{"formula": "Mn8Co15AuSn8", "sg": "F-43m, No. 216", "xc": "DFT-r2SCAN", "maximum local moment m_max [Bohr magnetons]": 3.47, "Js [T]": 1.15, "magnitude of the spin polarization at the Fermi level [%]": 40, "FM stabilisation energy against the most favourable competing order [meV per magnetic atom]": 96}
{"formula": "Sc6Ti21C26", "sg": "Fm-3m, No. 225", "case": "H in an interstitial position", "xc": "DFT-PBEsol", "Eb of one added H atom [eV]": 1.63, "lattice volume expansion due to a single hydrogen interstitial [Å³]": -0.6, "ΔM_tot of the cell on adding one H atom [Bohr magnetons]": -0.93}
{"formula": "Ir5Sn7", "sg": "I4mm, No. 107", "case": "(101)-oriented surface", "xc": "DFT-r2SCAN", "specific surface energy [J/m²]": 1.25}
{"formula": "HgAl2S4", "sg": "Fd-3m, No. 227", "xc": "r2SCAN+rVV10", "formation energy [eV/atom]": -0.99}
{"formula": "Nb2GeC MAX phase", "sg": "P63/mmc", "xc": "r2SCAN+rVV10", "formation energy [eV/atom]": -0.62}
{"formula": "Cs12Ag5BiAuTa5Te20Se4", "sg": "C2, No. 5", "xc": "DFT-r2SCAN", "net magnetization [μB/atom]": 0.00}
{"formula": "Ca3Ga2Sn3O12", "sg": "I41/acd", "xc": "DFT-r2SCAN", "compression modulus [GPa]": 127}
{"formula": "La6Sc4GaAl4BO24", "sg": "I-4c2, No. 120", "xc": "DFT-HSE06", "volume per atom [Å3/atom]": 12.6}
{"formula": "Rb2HI", "sg": "R-3m", "xc": "r2SCAN+rVV10", "net magnetization [μB/atom]": 0.00}
{"formula": "PbPr6O4(PO4)4", "sg": "P-1, No. 2", "xc": "DFT-HSE06", "remark": "4f levels left out", "calculated energy band gap [eV]": 5.48}
{"formula": "Dy4O5Se", "sg": "P-3m1, No. 164", "xc": "G0W0 with the Bethe-Salpeter equation (from r2SCAN)", "remark": "4f levels left out", "lowest zero-momentum exciton energy EX (G0W0/BSE) [eV]": 3.87, "calculated electron–hole binding energy counted in the optical gap E_opt [eV]": 0.28}
{"formula": "Ca3Sn2O7", "sg": "Amm2", "case": "(111) surface", "xc": "DFT-r2SCAN", "specific surface energy [J/m²]": 1.07}
{"formula": "NbCuAlSi", "sg": "Pmmm, No. 47", "case": "(101)-oriented surface", "xc": "DFT-r2SCAN", "electron work function [eV]": 4.32}
{"formula": "Sc2V6O9", "sg": "C2/m, No. 12", "xc": "DFT-HSE06", "formation energy [eV/atom]": -2.82}
{"formula": "Cs2HgSnS4", "sg": "Pbca, No. 61", "xc": "r2SCAN+rVV10", "elongation of the equilibrium crystal habit": 1.01, "particle flatness (Wulff model)": 1.08, "surface area fraction of the dominant form on the equilibrium crystal shape [%]": 33, "Wulff-averaged surface energy [J/m²]": 0.21, "E_form (5 nm NP) [eV/atom]": -0.816}
{"formula": "Cs2TlBiS3", "sg": "Pnma, No. 62", "xc": "r2SCAN+rVV10", "shear modulus μ [GPa]": 5, "Young's modulus of elasticity [GPa]": 13}
{"formula": "Ca3MgCdO5", "sg": "P1, No. 1", "xc": "HSE06 with spin-orbit coupling where it matters, over all directions", "conduction-band effective mass [m₀]": 0.39}
{"formula": "Mg3NiO4", "sg": "Pmmn", "xc": "r2SCAN+U", "remark": "the magnetic order is undecided", "net magnetization [μB/atom]": 0.00}
{"formula": "Mg9NiAg6", "sg": "Pm-3m, No. 221", "xc": "DFT-r2SCAN", "shear modulus μ [GPa]": 28, "Young's modulus of elasticity [GPa]": 75}
{"formula": "Si3As4O12", "sg": "I-43d, No. 220", "xc": "DFT-r2SCAN", "ρ [g/cm³]": 3.52, "energy relative to competing phases [meV per atom]": 43, "cohesive energy [eV/atom]": 5.19}
{"formula": "B2O2S", "sg": "P6_3/mcm, No. 193", "xc": "the study of doping limits (r2SCAN+rVV10, against HSE06's band edges)", "p-type Fermi-level pinning energy above the valence-band maximum [eV]": -0.40}
{"formula": "SrNiCu4", "sg": "Cmmm, No. 65", "case": "(010)-oriented surface, spin polarisation off", "xc": "DFT-r2SCAN", "specific surface energy [J/m²]": 1.32}
{"formula": "NaCa14B5N15", "sg": "P4, No. 75", "xc": "DFT-r2SCAN", "shear modulus μ [GPa]": 29, "Young's modulus of elasticity [GPa]": 78}
{"formula": "CaCdBe(SO4)F4", "sg": "I-4m2, No. 119", "xc": "DFT-r2SCAN", "volume per atom [Å3/atom]": 11.9}